triclinic intermetallic Sc8Hf2Zr (space group P-1)
functional: DFT (PBEsol)
remark: doubtful: it relaxed to a cell whose proportions differ from the given one's by over 8%
volume: 22.8 Å³/atom